Calculated properties

Formula & Space group & System & Method & Remark & Result \\
\hline
TiNb₂Pt₄Al & #166 & cell parameters taken from TiNb₂Ru₄Al & WC & - & electronic density of states near the Fermi level (within about 0.2 eV) 0.724 states/eV per atom \\
C₂₂H₈NiO₆S₁₂ & #14 & - & rSCAN & - & computed bandgap 0.60 eV \\
Hf₂Ni₄ZnGa & #164 & - & GGA-PBEsol & - & computed bandgap 0.00 eV \\
Mn2Pd3Al & P4mm & - & mBEEF & doubtful: it includes the strain energy of another functional's geometry & formation energy from the elements -0.55 eV/atom \\
Mo3Pt12Al & P4/mmm & - & PET-OMat-S (machine-learned potential) & without LO-TO splitting & highest phonon wavenumber at q = 0 (without LO–TO splitting) 233 1/cm \\
Pd4CuAgSn2 & P4/nmm & - & r²SCAN & - & real part of the complex refractive index at 193 nm 1.751; extinction coefficient at 193 nm 1.641 \\
NbZr₃SnO₁₀ & #160 & - & MACE-MPA-0 (machine-learned potential) & - & formation energy from the elements -2.90 eV/atom \\
Hf₆CoSe₂ & #189 & ε = +2.4% along [11̄00], all other strain components zero & PBEsol+DMFT & - & max. long-lived d moment (PM state) 0.102 μ_B; largest equal-time local magnetic moment of any d shell 1.440 μ_B; m*/m_band 1.046 \\
AlInS3 & R3m & - & r²SCAN & - & hole conductivity effective mass (directional harmonic mean) 0.706 m_e \\
WRu8 & I4/mmm & - & HSE06 & - & lowest optical phonon frequency at Γ (imaginary shown as negative) 115.5 1/cm \\
VNbCo₆ & #187 & cell parameters taken from VCrCo₆ & WC & - & electronic density of states near the Fermi level (within about 0.2 eV) 0.804 states/eV per atom \\
FePt₃Ni₈ & #10 & biaxially strained by +3% in the (100) plane, cell otherwise fixed & GGA-PBEsol & - & mean nearest-neighbor separation 2.557 Å; shortest Pt–neighbor distance in the first coordination shell 2.556 Å; maximum first-shell Pt–neighbour separation r_max 2.622 Å \\